DFT results

| crystal | case | functional | remark | a$_{iso}$(²⁷Al) [MHz] | ²⁷Al anisotropic hyperfine constant b (A∥ = a + 2b) [MHz] |
|---|---|---|---|---|---|
| corundum (Al$_2$O$_3$) | Ge$_{Al}$, charge 0, spin 1/2, about C3 symmetry, nucleus: Al with 6 O at 1.84 to 1.98 Å, 2.85 Å from the atom with the most spin, mean of 3 alike | HSE06 hybrid DFT | this charge is never the stable one; the isotropic part lacks core polarization | -4.32 | 0.46 |
| 2H-AlN | P$_{N}$, charge +1, spin 1/2, about C3v symmetry, nucleus: Al with 4 N at 1.90 to 1.91 Å, 3.1 Å from the atom with the most spin | r2SCAN on HSE06 geometries | the isotropic part lacks core polarization | 6.60 | 0.18 |